DFT results

Compound	Case	Theory	Remark	Quadrupole coupling C_Q of ²H [MHz]	Field-gradient asymmetry η
amorphous InGaZnO4 with a low mass density of 5.53 g cm⁻³	H atom (of a hydroxyl; nearest O at 0.970 and 2.29 Å; its O has Zn at 1.99 Å (which has 4 O), Ga at 2.07 Å (5 O), In at 2.22 Å (3 O)) at interstitial H (charge -1; as a hydroxyl; nearest metals Zn at 2.5 Å, Ga at 2.6 Å, In at 2.7 Å, Zn at 2.8 Å and Ga at 3.0 Å)	r²SCAN	such values missed their lab check, which had only other elements; a learned potential made the glass; the structure isn't a minimum in HSE06; metals trap two of the electrons, and in HSE06 such forms are almost never as stable as charge +1; includes a lasting rearrangement of the glass	0.284	0.01